Simulation summary

According to DFT-LDA, MnRu5Al4 [P4/mmm] has an electronic density of states near the Fermi level (within about 0.2 eV) of 0.768 states/eV per atom, a spin polarization near the Fermi level of 23.01 % and a largest local magnetic moment (spin contribution) of 2.346 μB.